{"compound": "Li4Nb4O7S", "space_group": "Cm", "system": "(001) biaxial strain, ε = +1.5%", "method": "BEEF-vdW", "remark": "doubtful", "m_e* [m₀]": 2.76}
{"compound": "Br4C", "space_group": "I-42m", "method": "rVV10", "m_e* [m₀]": 1.10}
{"compound": "magnesium indium fluoride (MgInF5)", "space_group": "C2/c", "method": "DFT (LDA)", "m_e* [m₀]": 0.54}
{"compound": "zinc indium aluminum sulfide (Zn3InAlS6)", "space_group": "R3", "system": "at the lattice parameters of Zn3InAlSe6", "method": "DFT (r2SCAN)", "m_e* [m₀]": 0.23}
{"compound": "potassium magnesium bismuth iodide (KMgBiI6)", "space_group": "P312", "system": "(0001) biaxial strain, ε = +0.5%", "method": "hybrid DFT (HSE06)", "m_e* [m₀]": 1.05}
{"compound": "C8H10N2O6", "space_group": "P1", "system": "at 3 gigapascals", "method": "HSE06+D3", "remark": "doubtful", "m_e* [m₀]": 3.50}
{"compound": "YTiTaO6", "space_group": "P-31c", "method": "SOGGA11", "remark": "doubtful", "m_e* [m₀]": 2.50}
{"compound": "C4H5N3O2", "space_group": "P1", "system": "at 6 gigapascals", "method": "rVV10", "m_e* [m₀]": 2.08}
{"compound": "sodium magnesium yttrium iodide (NaMgYI6)", "space_group": "P312", "system": "at the lattice parameters of NaMgBiI6", "method": "AM05", "m_e* [m₀]": 0.77}
{"compound": "RbCdCl2Br", "space_group": "P4/mmm", "method": "DFT-PBEsol", "m_e* [m₀]": 0.21}
{"compound": "Al4GaNP4", "space_group": "Imm2", "system": "uniaxial strain ε = -2% along [001]", "method": "DFT (r2SCAN)", "m_e* [m₀]": 0.25}
{"compound": "KCO2H", "space_group": "Cmcm", "method": "DFT (r2SCAN)", "m_e* [m₀]": 2.01}
{"compound": "Cu6O7Si2", "space_group": "C2/m", "method": "DFT (r2SCAN)", "m_e* [m₀]": 1.02}
{"compound": "As2CsO8Ta", "space_group": "C2/m", "system": "(010) biaxial strain, ε = -0.5%", "method": "hybrid DFT (HSE06)", "m_e* [m₀]": 1.04}
{"compound": "Cd2HgZnS4", "space_group": "Pm", "method": "GLLB-SC", "m_e* [m₀]": 0.15}
{"compound": "MgPb3Se2Te2", "space_group": "Cmm2", "method": "TASK", "m_e* [m₀]": 0.17}
{"compound": "C6FeP6Sn2", "space_group": "P-31m", "method": "r²SCAN+rVV10", "m_e* [m₀]": 0.39}
{"compound": "C4H6O2", "space_group": "Fdd2", "method": "rVV10", "m_e* [m₀]": 1.67}
{"compound": "AgC2N3", "space_group": "Cmcm", "system": "under uniaxial strain of +2% in the [001] direction, other dimensions fixed", "method": "LAK", "m_e* [m₀]": 0.44}
{"compound": "rubidium potassium sodium antimonide (RbKNaSb)", "space_group": "P-3m1", "method": "DFT-PBEsol", "m_e* [m₀]": 0.11}
{"compound": "O9Si4Sn", "space_group": "C2", "system": "at 6 gigapascals", "method": "DFT-PBEsol", "remark": "doubtful", "m_e* [m₀]": 1.49}
{"compound": "magnesium zinc selenide (MgZnSe2)", "space_group": "P3m1", "system": "under uniaxial strain of +4.5% in the [0001] direction, other dimensions fixed", "method": "DFT (r2SCAN)", "m_e* [m₀]": 0.16}
{"compound": "GeO6PbS", "space_group": "P312", "method": "hybrid DFT (HSE06)", "m_e* [m₀]": 0.83}
{"compound": "vanadium gallium chloride (V2GaCl6)", "space_group": "C2/m", "method": "r²SCAN+rVV10", "m_e* [m₀]": 2.30}
{"compound": "CdGeLi2Se3Te", "space_group": "Cm", "method": "DFT (r2SCAN)", "remark": "doubtful", "m_e* [m₀]": 0.19}
{"compound": "spinel Ga2O4Zn", "space_group": "Fd-3m", "method": "GLLB-SC", "m_e* [m₀]": 0.29}
{"compound": "Al2SSe2", "space_group": "I4_1md", "system": "uniaxial strain ε = -2.4% along [110]", "method": "hybrid DFT (HSE06)", "m_e* [m₀]": 0.42}
{"compound": "PbFCl", "system": "sheet", "method": "HSE03", "m_e* [m₀]": 0.55}
{"compound": "C8H6N2O2S4", "space_group": "P-1", "system": "at 3 gigapascals", "method": "HSEsol", "m_e* [m₀]": 0.68}
{"compound": "Al5Sb3Te3", "space_group": "Pmm2", "method": "DFT (r2SCAN)", "m_e* [m₀]": 0.21}
{"compound": "AsMgPSn", "space_group": "I2_12_12_1", "method": "DFT-PBEsol", "m_e* [m₀]": 0.09}
{"compound": "α-tetrathiafulvalene (C6H4S4)", "system": "(001) biaxial strain, ε = +0.5%", "method": "rVV10", "remark": "doubtful", "m_e* [m₀]": 1.53}